First-principles data

Crystal & Space group & System & Theory & Remark & Computed E$_{gap}$ [eV] & observed \\
\hline
Mg$_{6}$SiSnGe & Imm2, No. 44 & +2.4% equibiaxial strain in (010) & HSEsol & doubtful: the step to a band edge, which was taken from another method's bands, may not hold here & 0.18 & - \\
HfZr3N4 & P-3m1 & P-3m1 order with 25% unlike pairs & r2SCAN & - & 0.00 & - \\
ordered Ga$_{0.5}$Al$_{0.5}$Sb & F$\bar{4}$3m, No. 216 & - & PBE & doubtful: the gap is so narrow that the bands may be crossed or inverted & 0.13 & - \\
alpha-MgSO$_{4}$ & - & - & PBEsol & - & 5.61 & - \\
GaP & - & sheet, on the lattice of InP & PBE & - & 0.00 & - \\
VCuO$_{4}$ (vanadium copper oxide) & Imma, No. 74 & under uniaxial strain of +3% in the [001] direction & LDA & - & 0.18 & - \\
MoHfSeTe$_{3}$ & P3m1, No. 156 & - & rSCAN & - & 0.00 & - \\
CdZn$_{2}$S$_{3}$ (cadmium zinc sulfide) & P3m1, No. 156 & - & r2SCAN & - & 1.80 & - \\
2H-WS2 & P63/mmc & - & r²SCAN+D3(BJ) & - & 1.12 & band gap 1.35 eV (layer-type) \\
SnBrI & P3m1, No. 156 & - & PBE0@PBE & - & 3.23 & - \\
GaB3N2P2 & Imm2 & - & PBE0@PBE & - & 2.86 & - \\
La$_{2}$PN & P4/mmm, No. 123 & cell parameters taken from Y$_{2}$PN & PBE & - & 0.00 & - \\